Computed values

PET-OMat-S (machine-learned potential) predicts that monoclinic W3Ge2Si4 in Cm has a formation energy of -0.2 eV atom⁻¹.

LDA predicts that Rh3Co3Al2 in P-6m2 (remark: doubtful) has a formation energy of -0.3 eV atom⁻¹.